Computed values

formula  symmetry  case  functional  remark  anisotropic ¹⁸³W hyperfine coupling constant b (A∥ = a + 2b) [MHz]
monoclinic HfO2  P21/c  W on Hf's site next to interstitial H, charge -1, spin 1, about C1 symmetry, nucleus: W with 1 H at 1.64 Å and 7 O at 2.01 to 2.67 Å, part of the defect and with the most spin  PBEsol on HSE06 geometries  transition-metal guests' couplings missed their lab check; the orbital term is left out, and may be large; the isotropic part lacks core polarization  12.2